r2SCAN meta-GGA gives Mg on Ga's site next to a vacancy of Ga in zinc-blende GaAs (F-43m) (charge -2) a Bader charge of one As atom 4.3 Å from the defect center of -0.89 e, a mean Bader charge per atom for 2 Ga atoms lying 4.3 Å from the defect center of 0.63 e, a Bader charge of one Ga atom 5.1 Å from the defect center of 0.63 e and a Bader charge of one Ga atom 5.5 Å from the defect center of 0.64 e.